Calculated properties

| crystal | symmetry | case | functional | result |
|---|---|---|---|---|
| InGaBP3 | P3m1, trigonal | - | PBEsol | mean atomic volume 18.8 Å3/atom |
| ZrCuInBi | P4/nmm, tetragonal | (100) facet, 6.3 Å film | WC | D(E) averaged from about 0.2 eV below to about 0.2 eV above EF 0.618 states/eV per atom |
| KInS2 | R-3m, rhombohedral | (11-20) facet, 5.8 Å film | r2SCAN | surface formation energy 0.44 J/m^2 |
| ZrCl3 | P63/mcm | Hf substituting for Zr, 1 in 6 | PBE+D3(BJ) | substitution energy 0.25 eV |